First-principles data

Task: estimate the RPBE//r2SCAN+rVV10 result for the etch step (*Si)2(*SiH)Si• + COF2(g) → (*Si)2(*SiH)SiF + COF(g) (the dangling bond taking F from COF2) on Si(100)-(2×1):H with one H per dimer atom (1.18 nm² surface cell) (remark: not checked against measurements).
Answer: reactant adsorption energy (negative if bound) 0.16 eV, ΣE(isolated products) − ΣE(isolated reactants) -0.48 eV, ΔE (separated reactants → adsorbed products) -0.30 eV and desorption energy E_des of the volatile product -0.18 eV

Q: What does r2SCAN+rVV10 give for the reaction O-Mn(EtCp)* + HCOOH → O-Mn(O2CH)* + EtCpH (co-reactant's ligand exchange; following O-H* + Mn(EtCp)2 → O-Mn(EtCp)* + EtCpH; the grafted Mn is bonded to one O and one OH of the surface) on hydroxylated (101) surface of α-cristobalite SiO2, 4.9 OH nm⁻², all single silanols (1.63 nm² surface cell) (remark: not checked against measurements)?
A: The adsorption energy before reaction (negative if bound) is -1.06 eV, the energy change on going from the separated reactants to the separated products is -0.42 eV, the ΔE_rxn from the separated reactants to the adsorbed products, prior to desorption is -1.36 eV and the desorption energy E_des (gaseous product) is 0.93 eV.

Task: estimate the rev-vdW-DF2//r2SCAN+rVV10 result for the etch step Br2(g) → Br (on a further Ge) + Br (on a further Ge), with the surface's Ge-Ge and Ge-Ge parted, and Ge-F formed, and Ge-F parted (the first reaction of Br2 near the Ge-Ge back bond of (*Ge)GeF3; once the site has reacted with 2 F2) on Ge(111), with one F on each top Ge atom (1.25 nm² cell) (remark: not checked against measurements; an adsorbed atom starts beneath the surface).
Answer: adsorption energy before reaction (negative if bound) -0.24 eV and energy of reaction, separated reactants to product -0.81 eV

Q: What does HSE06-D3(BJ)//r2SCAN+rVV10 give for the reaction N-H* + Si(NCO)4 → N-Si(NCO)3* + HNCO (first ligand exchange) on β-Si3N4(0001) (NH2: 6.0/nm², NH: 6.0/nm²) (1.50 nm² supercell) (remark: not checked against measurements)?
A: The reactant adsorption energy (negative if bound) is -0.79 eV, the final-state energy with the by-product desorbed, referenced to the isolated reactants is -0.63 eV, the energy of the adsorbed products relative to the separated reactants, prior to desorption is -1.11 eV and the desorption energy of the gaseous byproduct is 0.48 eV.

Task: estimate the RPBE//r2SCAN+rVV10 result for the reaction O-AlMeCl* + H2O → O-AlCl(OH)* + CH4 (co-reactant's ligand exchange; following O-H* + AlMe2Cl → O-AlMeCl* + CH4; the grafted Al is bonded to one O and one OH of the surface) on hydroxylated monoclinic HfO2(-111), with 2.3 terminal OH and 2.3 bridging OH per nm² (1.31 nm² cell) (remark: not checked against measurements).
Answer: adsorption energy before reaction (negative if bound) -0.72 eV, energy change on going from the separated reactants to the separated products -1.33 eV, reaction energy at the most stable site found, from separated reactants to separated products -1.72 eV, ΔE_rxn from the separated reactants to the adsorbed products, prior to desorption -1.13 eV and desorption energy E_des (gaseous product) -0.20 eV

Task: estimate the r2SCAN+rVV10 result for the reaction O-H* + InMe3 → O-InMe2* + CH4 (first ligand exchange) on GaAs (110) surface, OH:Ga = 1:1 and H:As = 1:1 in the top layer, OH on Ga and H on As (1.35 nm² surface cell) (remark: not checked against measurements).
Answer: adsorption energy before reaction (negative if bound) -1.12 eV, energy change on going from the separated reactants to the separated products -1.76 eV, ΔE_rxn from the separated reactants to the adsorbed products, prior to desorption -1.96 eV and desorption energy E_des (gaseous product) 0.19 eV